Li1 Si2 Y2 in No. 127 / DFT (r2SCAN) / electric field gradient (EFG) Vzz at silicon nuclei -2.32 ×10²¹ V/m² / silicon electric field gradient (EFG) asymmetry parameter 0.97
Al1 Au1 Ba1 Zn2 in No. 107 / DFT (r2SCAN) / electric field gradient (EFG) Vzz at gold nuclei -11.7 ×10²¹ V/m² / gold electric field gradient (EFG) asymmetry parameter 0.00